First-principles data

CH2CH2OH adsorbed on Rh(111) precovered with 1.9 acac per nm² (1.57 nm² cell, acac: acetylacetonate) was studied in RPBE//rev-vdW-DF2 (remark: the same calculation in rev-vdW-DF2 missed its lab check on clean surfaces; the clean surface's cell may differ in width), where its adsorption energy difference from the bare surface (positive if weaker) equals 0.14 eV. Within optB88-vdW//rev-vdW-DF2, CH3O adsorbed on Ru(10-15) precovered with 1.2 dmbd per nm² (1.69 nm² cell, dmbd: 2,3-dimethylbutadiene) (remark: the same calculation in rev-vdW-DF2 missed its lab check on clean surfaces; the clean surface's cell may differ in width) is found to have an adsorption energy difference from the bare surface (positive if weaker) of -0.05 eV. chd adsorbed on Mo(110) precovered with 1.1 PhMe per nm² (1.75 nm² cell, chd: 1,3-cyclohexadiene) was studied in optB88-vdW//rev-vdW-DF2 (remark: the same calculation in rev-vdW-DF2 missed its lab check on clean surfaces; the clean surface's cell may differ in width), where its adsorption energy difference from the bare surface (positive if weaker) equals 0.09 eV. Within RPBE//rev-vdW-DF2, SiH2I2 on Co/Si-terminated CoSi(100) in the presence of preadsorbed chlorine (8.5 × 10¹⁴ atoms/cm²) (lateral cell area: 1.17 nm²) (remark: the same calculation in rev-vdW-DF2 missed its lab check on clean surfaces; the surface itself rearranges; it may split as it lands; an adsorbate has partly split; an adsorbed state may be short-lived; it binds differently on the clean surface) is found to have an adsorption energy difference from the bare surface (positive if weaker) of 1.43 eV.